Within r²SCAN+rVV10, a substitutional N impurity at the Sb site in AlGaSb2 (#115) (atomically ordered alloy) is found to have a distance between N and its nearest neighbor Al in the -2 charge state of 1.84 Å and a displacement of N from the lattice site in charge state -2 of 0.80 Å.